YScTe [P4/nmm] by GGA-PBEsol (remark: doubtful: the average over energy may be far from the value at the Fermi level itself, and can even change the other way) -> density of states within about 0.2 eV of the Fermi level 0.907 states/eV per atom
Cr7Ir [I4/mmm] by mBEEF (remark: doubtful) -> volume 13.0 Å³ per atom
VSnS2Te2 [P3m1] by r²SCAN+D3(BJ) -> volume 24.7 Å³ per atom
ZrTaN [P4/nmm] by GGA-PBEsol -> resistivity at 300 K 19.7 μΩ cm
Rb2Li4PSb [Pmm2], in the Cs2Li4PSb lattice by HISS+SOC -> theoretical smallest direct gap 1.090 eV
YScIn2N4 [C2/m], (001) biaxial strain, ε = +2.4% by MACE-MPA-0 (machine-learned potential) -> volume 13.4 Å³ per atom
BaYZn [P4/mmm] by r²SCAN -> formation energy -0.07 eV per atom
VWRhAg [Pmmm] by LDA -> theoretical band gap 0.00 eV